Simulation summary

La2GdO3 (Immm, orthorhombic) / r2SCAN, harmonic / lowest optical phonon at Γ (negative if imaginary) by r2SCAN 107 cm⁻¹ / highest phonon at Γ without the LO shift by r2SCAN 364 cm⁻¹ / lowest phonon among the waves that double the cell (negative if imaginary) by r2SCAN 46 cm⁻¹ / most imaginary phonon (negative, or 0 if there is none) by r2SCAN 0 cm⁻¹ / top of the phonon spectrum by r2SCAN 374 cm⁻¹ / mean phonon frequency by r2SCAN 213 cm⁻¹
BiCuTe2 (P3m1, trigonal) / r2SCAN+rVV10, harmonic / lowest optical phonon at Γ (negative if imaginary) by r2SCAN 41 cm⁻¹ / highest phonon at Γ without the LO shift by r2SCAN 162 cm⁻¹ / lowest phonon among the waves that double the cell (negative if imaginary) by r2SCAN 14 cm⁻¹ / most imaginary phonon (negative, or 0 if there is none) by r2SCAN 0 cm⁻¹ / top of the phonon spectrum by r2SCAN 164 cm⁻¹ / mean phonon frequency by r2SCAN 96 cm⁻¹
barium metavanadate (C222, orthorhombic) / r2SCAN, harmonic / lowest optical phonon at Γ (negative if imaginary) by r2SCAN 4 cm⁻¹ / highest phonon at Γ without the LO shift by r2SCAN 1001 cm⁻¹ / lowest phonon among the waves that double the cell (negative if imaginary) by r2SCAN -26 cm⁻¹ / most imaginary phonon (negative, or 0 if there is none) by r2SCAN -26 cm⁻¹ / top of the phonon spectrum by r2SCAN 1031 cm⁻¹
La3BiO6 (R-3, rhombohedral) / r2SCAN, harmonic / lowest optical phonon at Γ (negative if imaginary) by r2SCAN 19 cm⁻¹ / highest phonon at Γ without the LO shift by r2SCAN 513 cm⁻¹ / lowest phonon among the waves that double the cell (negative if imaginary) by r2SCAN -35 cm⁻¹ / most imaginary phonon (negative, or 0 if there is none) by r2SCAN -35 cm⁻¹ / top of the phonon spectrum by r2SCAN 545 cm⁻¹